Simulation summary

Crystal & System & Functional & Remark & Change in the vacuum energy level from the adsorbate-free to the adsorbate-covered surface [eV] \\
\hline
α-cristobalite SiO2(101) with 4.9 single silanols per nm² & adsorbed product of the step O-SiMe2(NMe2)* + N2O → O-SiMe(NMe2)(OMe)* + N2 (earlier: SiMe2(NMe2)2 binds at O-H and loses NMe2 as HNMe2), coverage 0.61 per nm² & r²SCAN on r²SCAN+rVV10 geometries & the product may have lower forms & -0.73 \\